Computed values

Compound & Symmetry & Theory & Remark & Energy of formation [eV per atom] & experiment \\
\hline
ordered Sn$_{0.25}$Ge$_{0.625}$Si$_{0.125}$ & P3m1, trigonal & LDA & doubtful: it includes the strain energy of another functional's geometry & 0.08 & - \\
ordered Al$_{0.75}$Ga$_{0.25}$Te$_{0.5}$Se$_{0.5}$ & C2, monoclinic & r²SCAN & doubtful: it includes the strain energy of another functional's geometry & -0.24 & - \\
AlCu & C2/m, monoclinic & AM05 & doubtful: it includes the strain energy of another functional's geometry & -0.14 & AlCu (η2, C2/m): formation enthalpy = -39.9 kJ/mol \\
ordered In$_{0.4}$Ga$_{0.2}$Al$_{0.4}$As & Cm, monoclinic & GGA-PBEsol & - & -0.31 & - \\